HSE06 gives the Ta$_{\mathrm{Hf}}$–Al$_{\mathrm{Hf}}$ pair in monoclinic HfO$_{2}$ (charge +1, spin 1/2, about C1 symmetry, nucleus: Ta with 7 O at 1.95 to 2.24 Å, part of the defect, 4.04 Å from the atom with the most spin) (remark: transition-metal guests' couplings missed their lab check; a lower, rearranged state exists; the isotropic part lacks core polarization; in a test radical the isotropic part was over 25% off the all-electron value) an axial ¹⁸¹Ta hyperfine coupling b (A∥ = a + 2b) of 0.28 MHz.